r2SCAN molecular dynamics predicts that the recoil ejection of SiF2 from the surface of α-quartz SiO2(0001) with 9.7 F per nm² (kick along the outward normal to the group SiF2 as a whole, which has 2 Si-O bonds to the surface and whose Si lies 1.29 Å below the highest atom, 1.44 nm² cell at 0 K) (remark: not checked against measurements; may be off, as the trajectory didn't conserve energy well; the threshold for a recoil of one of its atoms alone could be quite different) has a threshold recoil energy (at which the Si leaves as SiF2O) of 17.4 eV.

r2SCAN+rVV10 gives fluorinated alpha-Al<sub>2</sub>O<sub>3</sub>(0001) with 15.3 bridging F/nm², following adsorption of 0.7 HF/nm² (1.37 nm² cell) a highest occupied level of the slab (relative to vacuum) of -9.76 eV and a lowest unoccupied level of the slab (relative to vacuum) of -2.05 eV.

rev-vdW-DF2//r2SCAN+rVV10 gives the reaction N-H* + HfCl4 → N-HfCl3* + HCl on TiN(111) surface with 1 ML of NH at the lattice positions of the next N layer (0.93 nm² cell) (remark: r2SCAN+rVV10 missed its lab check on barriers) an activation barrier (from the adsorbed state) of 0.37 eV and a transition-state energy (relative to the separated reactants) of -0.95 eV.

scalar-relativistic CCSD(T) gives an isolated neutral Ag–Lu atom pair (lowest electronic state found, head-on collision, by centre-of-mass energy) (remark: not checked against measurements) a distance of closest approach (at 1 eV) of 2.022 Å, a distance of closest approach (at 3 eV) of 1.904 Å, a distance of closest approach (at 10 eV) of 1.691 Å, a distance of closest approach (at 30 eV) of 1.455 Å, a distance of closest approach (at 100 eV) of 1.181 Å and a distance of closest approach (at 300 eV) of 0.948 Å.

PBE0-D3(BJ)/SMD//B3LYP-D4 predicts that Si–O bond cleavage by HCl in the low-k organosilicate cluster model Si(OSiH<sub>3</sub>)<sub>2</sub>(CH<sub>3</sub>)-OSiH<sub>3</sub> in aqueous solution (3 further explicit waters, etchant at 1 mol/L, its parts already together, direct path with no adduct) (remark: this method missed its lab check) has a Gibbs energy barrier at 25 °C (largest rise from the reactants or any minimum reached first) of 98.3 kJ/mol and a log10 of the Eyring rate per bond in s⁻¹ (25 °C, 1 mol/L of preassociated etchant) of -4.4.

r2SCAN+rVV10 gives the etch step (*Ge)2(*SiH)SiH + HCl(g) → (*Ge)2SiHCl + *SiH2 (HCl breaking the Si-Si dimer bond; Ge in place of two of the site's Si neighbours) on Si(100)(2×1)-H, one H atop each dimer atom (1.18 nm² cell) a length of the new Si-Cl bond in the product of 2.07 Å and a length of the new Si-H bond in the product of 1.48 Å.

r2SCAN+rVV10 predicts that Cs single atom on freestanding graphene with a one-hexagon pore whose 6 edge atoms are singly passivated by F (where it lands) (remark: this method missed its lab check) has a distance from the sheet's mid-plane of 2.77 Å.

HSE06 ΔSCF on r2SCAN+rVV10 geometries predicts that a W atom (bonded to O and 4 Cl) of gaseous tetrachlorooxotungsten (WOCl4) (isolated molecule) (remark: its lab check passed, but lacked some of these elements; functionals disagree widely; less sure for a transition metal in a compound) has a core-level W 4f7/2 binding-energy shift (relative to W bonded to 6 F in gaseous WF6) of -3.27 eV.